When Ca₂AgAu₅Ga₄ [Immm, no. 71] is calculated with r2SCAN+SOC, the volume is 19.3 Å^3/atom.

We ran PBEsol+D3 on GaAl₂P₂Sb [I4̄m2, no. 119] and found that its elastic stiffness c13 is 58.07 GPa, its elastic stiffness c33 is 112.7 GPa, its elastic stiffness c44 is 48.70 GPa, its polycrystalline Poisson's ratio ν (Hill average) is 0.281, its HV (empirical estimate) is 5.877 GPa and its polycrystalline longitudinal sound velocity is 5.853 km/s.

When Ba₄Au [Pm3̄m, no. 221] is calculated with SevenNet-0 (machine-learned potential), the lowest zone-centre optic mode frequency (negative when imaginary) is 19.31 cm-1.

When K2VI3F [Immm] is calculated with PBEsol, the density of states within about 0.2 eV of the Fermi energy is 0.383 states/eV per atom, the degree of spin polarisation around EF is 100 % and the largest local spin magnetic moment μ_spin is 2.291 Bohr magnetons.

When MgHgBeS3 [Imm2] (-3% biaxial strain in the (001) plane) is calculated with LDA, the volume is 19.3 Å^3/atom.

When YTlSSe [P-6m2] (-3.6% uniaxial strain along [0001]) is calculated with HSE06, the lowest zone-centre optic mode frequency (negative when imaginary) is 36.00 cm-1.

We ran PET-OMAD-S (machine-learned potential) on ScAlB₄ [Pmmm, no. 47] and found that its volume is 9.1 Å^3/atom.

We ran rVV10 on ScHBrI [P6₃mc, no. 186] and found that its elastic stiffness c13 is 9.55 GPa, its elastic stiffness c33 is 39.86 GPa, its elastic stiffness c44 is 6.71 GPa and its polycrystalline Poisson's ratio ν (Hill average) is 0.282.

When 1T-VSe₂ [P3̄m1, no. 164] is calculated with LDA (remark: doubtful), the lowest zone-centre optic mode frequency (negative when imaginary) is 153.5 cm-1.

When Sc₃Ti₃Ru₂Al₄ [I4/mmm, no. 139] is calculated with mBEEF, the density of states within about 0.4 eV of the Fermi energy is 0.714 states/eV per atom and the ΔH_mix relative to Sc₃RuAl₂ (P4/mmm) and Ti₃RuAl₂ (P4/mmm) is 30.47 meV/atom.

We ran LDA on Mn₂FeNi [Pmm2, no. 25] (at a pressure of 2 GPa) and found that its density of states within about 0.2 eV of the Fermi energy is 1.123 states/eV per atom and its Fermi velocity averaged over the Fermi surface is 2.294 10⁵ m/s.

We ran GW (G0W0 from r2SCAN) on SnSi3 [Pmmn] (-0.75% biaxial strain in the (010) plane) and found that its computed lowest direct bandgap is 0.987 eV.